Computed values

CaRu2Zn2B [P4/mmm], neutral ruthenium vacancy (V_Ru), 24 atoms/cell | r2SCAN+SOC | density of states within about 0.4 eV of the Fermi level: 0.574 states/eV per atom
MgTi4S8 [R-3m] | GGA-PBEsol | density of states within about 0.4 eV of the Fermi level: 0.434 states/eV per atom
Y4SiSeS2 [P2/m], Hf substituting for Y (next to 3 S, 1 Se and 2 Si), 1 in 16 | BEEF-vdW | density of states within about 0.4 eV of the Fermi level: 0.356 states/eV per atom
Sc2Zn3Si [Fmmm] | HSE | density of states within about 0.4 eV of the Fermi level: 0.439 states/eV per atom